First-principles data

Q: What does HSE06 give for a film with its surfaces parallel to the (11-20) planes of HfP2Y (about 8 Å thick (on the ordered crystal's own axes))?
A: The WF is 3.7 eV.

Task: estimate the PBEsol result for MnP-type NiSi (001) (8.3 Å film).
Answer: WF 4.5 eV
In experiments on NiSi (Pnma), the work function is 4.84 eV (approximate value).

Task: estimate the LDA result for the (0001) surface of eta-TiNi3 (P63/mmc) (6.2 Å film) (remark: doubtful).
Answer: WF 5.1 eV

Task: estimate the LDA result for AgPd2Sb (110) (Fm-3m) (9.1 Å film).
Answer: WF 4.9 eV

Q: What does HSE12s give for Au5GeZn4 (101) (P4/mmm) (6.3 Å film)?
A: The WF is 4.6 eV.

Q: What does r2SCAN+SOC give for Bi2Pd (110) (Fm-3m) (7.2 Å film)?
A: The WF is 4.2 eV.

Q: What does HSE12 give for LaMg2Zn2 (100) (I4/mmm) (6.5 Å film)?
A: The WF is 3.2 eV.

Q: What does r2SCAN+SOC give for GeRuSi (001) (P4/nmm) (21.5 Å film)?
A: The WF is 4.8 eV.

Q: What does PBEsol give for a neutral selenium monovacancy (6-fold site) in a sheet of Al2Mg2S2Se3 (36-atom cell)?
A: The WF is 3.3 eV.

Task: estimate the r2SCAN result for AgCuOTe (100) (P4/nmm) (11.3 Å film).
Answer: WF 5.0 eV

Task: estimate the vdW-DF-cx result for AlCuNiZr (110) (F-43m) (8.6 Å film).
Answer: WF 4.0 eV

Q: What does HSE06 give for CuPt5W4 (101) (P4/mmm) (10.8 Å film)?
A: The WF is 4.8 eV.

Task: estimate the r2SCAN result for AgPt8 (0001) (P-31m) (6.8 Å film).
Answer: WF 5.8 eV

Q: What does r2SCAN+D3(BJ) give for a 2D slab of STe3W2 (Pm) (1 layer) (remark: doubtful)?
A: The WF is 5.0 eV.

Q: What does r2SCAN give for a (010) film of IrCo (about 8 Å thick ({0001} on the underlying hexagonal axes), with Ni for the outermost Co) (remark: doubtful)?
A: The WF is 5.3 eV.

Q: What does r2SCAN+D3(BJ) give for HfN (10-10) (P63/mmc) (8.1 Å film)?
A: The WF is 3.9 eV.
Experimentally, HfN (Fm-3m) has a work function of 3.7 eV.

Q: What does HISS give for the (100) surface of CaMnSb2 (P4/nmm) (4.3 Å film) (remark: not the ground state; doubtful)?
A: The WF is 3.9 eV.

Q: What does LDA give for GaMg2 (10-10) (P-62m) (6.7 Å film)?
A: The WF is 4.1 eV.

Task: estimate the r2SCAN+SOC result for IrPtSi2Zr2 (100) (Pmn21) (7.8 Å film).
Answer: WF 4.4 eV

Q: What does HSE06 give for RhRu (0001) (P-3m1) (17.1 Å film)?
A: The WF is 5.0 eV.

Q: What does PBEsol give for HfN3NbTi (11-20) (P3m1) (4.6 Å film)?
A: The WF is 3.6 eV.

Task: estimate the r2SCAN+D3(BJ)-ATM result for AgCaGa4 (001) (C2/m) (15.5 Å film).
Answer: WF 4.4 eV

Task: estimate the HISS result for Ca2CuPd2 (100) (Immm) (4.2 Å film).
Answer: WF 3.2 eV

Task: estimate the HSE06 result for the (100) surface of HfNbPd (P4/nmm) (5.1 Å film).
Answer: WF 3.7 eV

Task: estimate the r2SCAN result for AgGeNiSr (100) (P4/nmm) (7.9 Å film).
Answer: WF 2.9 eV

Task: estimate the EV93 result for GaIrZn (10-10) (P-62m) (20.5 Å film).
Answer: WF 4.0 eV

Q: What does vdW-DF-C09 give for Ag5Pt6 (100) (C2/m) (22.1 Å film)?
A: The WF is 5.3 eV.

Q: What does PBEsol give for CoNb2Ni3 (10-10) (P63/mmc) (4.1 Å film)?
A: The WF is 4.4 eV.

Q: What does GAM give for a film with its surfaces parallel to the (100) planes of CoRh2W (about 8 Å thick ({0001} on the underlying hexagonal axes), with Mo for the outermost Co) (remark: doubtful)?
A: The WF is 5.0 eV.

Task: estimate the MS0 result for Be2Hf (11-20) (P6/mmm) (7.5 Å film).
Answer: WF 4.3 eV

Task: estimate the r2SCAN result for Mo5Ti2 (0001) (R-3m) (19.1 Å film).
Answer: WF 3.9 eV

Task: estimate the r2SCAN result for CaPtZn3 (110) (Cmcm) (15.4 Å film).
Answer: WF 3.9 eV